First-principles data

formula, system, functional, remark, closest approach of the molecule's O to any surface H atom [angstrom], closest approach of the molecule's Mo to any surface N atom [angstrom], Mo height of the precursor above the pristine layer's top heavy atom [angstrom], net Bader charge on the adsorbed molecule [e]
"amorphous Si₃N₄, surface groups: 4.3 NH₂/nm² + 4.3 NH/nm²", "MoO2Cl2 adsorbed on a full inhibitor layer of benzenethiol (bound by PhSH + NH2* → C6H5S* + NH3; 3.4 per nm²), 1.16 nm² supercell", r2SCAN+rVV10, one patch of a glass that a learned potential made; the slab has a lower form, 2.09, 2.25, -2.8, -0.26